Mo2 N3 Zr1 in P6<sub>3</sub>/mcm, hexagonal, neutral Mo vacancy defect, 36-atom cell
functional: HSE
density of states within about 0.4 eV of the Fermi level: 0.297 states/eV per atom

La2 Pt2 Y1 in P4/mbm, tetragonal
functional: WC
density of states within about 0.4 eV of the Fermi level: 0.980 states/eV per atom

C15 TiCo<sub>2</sub>
functional: r²SCAN+rVV10
density of states within about 0.4 eV of the Fermi level: 1.309 states/eV per atom

Ba1 In4 Sb2 in C2/m, monoclinic
functional: LDA
density of states within about 0.4 eV of the Fermi level: 0.336 states/eV per atom

Pt1 Si2 Y1 in P2<sub>1</sub>/m, monoclinic
functional: SCAN+rVV10
density of states within about 0.4 eV of the Fermi level: 0.308 states/eV per atom

Sc4PdNi3 in R-3m
functional: GGA-PBEsol
density of states within about 0.4 eV of the Fermi level: 0.689 states/eV per atom

Y2Zn2In in P4/mbm, Lu substituting for Y, 1 in 12
functional: r²SCAN
density of states within about 0.4 eV of the Fermi level: 0.654 states/eV per atom

B1 La1 Mn2 Si2 in P4/mmm, tetragonal, substitutional Al on the Si site, 1 in 8
functional: HISS
density of states within about 0.4 eV of the Fermi level: 0.153 states/eV per atom
spin polarisation near the Fermi level: 28.86 %
net spin moment of the cell: 8.496 μB
largest spin moment on one atom: 1.515 μB

Al1 Ca2 Ga3 Ir4 in P-4m2, tetragonal
functional: optB88-vdW
density of states within about 0.4 eV of the Fermi level: 0.391 states/eV per atom

C3 Nb4 Ta1 V1 in P3m1, trigonal, neutral Ta-on-vanadium antisite defect, 36-atom cell
functional: optB88-vdW
density of states within about 0.4 eV of the Fermi level: 0.501 states/eV per atom

Ta4B3Sn in P63/mmc, neutral B vacancy (site 2 of 2), 48-atom cell
functional: HSE03
density of states within about 0.4 eV of the Fermi level: 0.252 states/eV per atom

C3 N3 Ti4 V2 in P3m1, trigonal, neutral C-on-N antisite defect (site 2 of 3), 48-atom cell
functional: GGA-PBEsol
remark: doubtful: the cell may not be fully relaxed
density of states within about 0.4 eV of the Fermi level: 0.426 states/eV per atom

YbCuPbSe3 in Cmcm, neutral Pb-on-Yb antisite, 36-atom cell
functional: HSE
density of states within about 0.4 eV of the Fermi level: 0.551 states/eV per atom

Ti2CoNi2Si10 in R-3m
functional: HSE03
density of states within about 0.4 eV of the Fermi level: 0.235 states/eV per atom

Ta2NbFe8Ga in P3m1, neutral Ta vacancy (next to 12 Fe, 1 Ga and 3 Nb), 36-atom cell
functional: r²SCAN
remark: doubtful
density of states within about 0.4 eV of the Fermi level: 0.881 states/eV per atom
spin polarisation near the Fermi level: -1.85 %
largest spin moment on one atom: 2.156 μB

TaRuNiCu in Pmmm, Ti substituting for Ta, 1 in 8
functional: r²SCAN
density of states within about 0.4 eV of the Fermi level: 0.290 states/eV per atom